Formula  Space group  Case  Method  Remark  E<sub>form</sub> [eV]
rhombohedral Mg<sub>3</sub>N<sub>8</sub>Ta<sub>3</sub>Ti  R-3m, rhombohedral  neutral interstitial magnesium (Mg<sub>i</sub>), supercell size: 30 atoms, reference: pure elements  r2SCAN+SOC  -  -2.56
hexagonal AlC<sub>2</sub>MoTi<sub>2</sub>  P6<sub>3</sub>mc, hexagonal  neutral antisite aluminum on the titanium sublattice (Al<sub>Ti</sub>) (3-fold site), supercell size: 48 atoms, reference: pure elements  HSE06 hybrid DFT  doubtful: it includes the strain energy of another functional's geometry  1.98
tetragonal Al<sub>8</sub>Co<sub>4</sub>Sc  I4/mmm, tetragonal  neutral antisite aluminum on the cobalt sublattice (Al<sub>Co</sub>), supercell size: 26 atoms, reference: pure elements  SCAN+rVV10  doubtful: it includes the strain energy of another functional's geometry  0.91
monoclinic AlAs<sub>3</sub>Ga<sub>4</sub>Sb<sub>2</sub>  Cm, monoclinic  neutral interstitial aluminum (Al<sub>i</sub>), supercell size: 30 atoms, reference: pure elements  vdW-DF  doubtful: it includes the strain energy of another functional's geometry  3.32